First-principles data

orthorhombic Al₇Cu₃Ni₄ (Amm2) by vdW-DF-cx -> electronic DOS in a window of about ±0.4 eV centered on the Fermi energy 0.271 states/eV per atom
orthorhombic GeSi₉C₂ (Pmm2) by HSE06 -> electronic DOS in a window of about ±0.4 eV centered on the Fermi energy 0.020 states/eV per atom
tetragonal Bi₄Y₅Se(110) slab (I4/m), 20.6 Å thick layer by SevenNet-l3i5 (machine-learned potential) -> specific surface energy 0.69 J m-2
orthorhombic AgRbO₂(100) slab (Cmcm), 7.0 Å thick layer by r2SCAN+rVV10 -> IP 4.11 eV
RuPtNi2 (P4/mmm), (110) surface, 5.6 Å film by r2SCAN -> specific surface energy 2.59 J m-2
rhombohedral AgRuF₆ (R3̄), V_Ru×, 32-atom simulation cell by CAM-B3LYP -> calculated max. energy gap near E_F 0.628 eV, calculated HOMO-LUMO gap 0.000 eV, net magnetic moment of the simulation cell (spin only) 8 μB, largest local magnetic moment (spin contribution) 2.222 μB
orthorhombic VTi₂Si₃(010) slab (Amm2), 9.3 Å thick layer by HSE06 -> electronic DOS in a window of about ±0.2 eV centered on the Fermi energy 0.445 states/eV per atom
tetragonal Sr₄As₂Te (I4₁/amd), V_As×, 28-atom simulation cell, with respect to the elemental phases by r2SCAN -> formation energy E_f 4.27 eV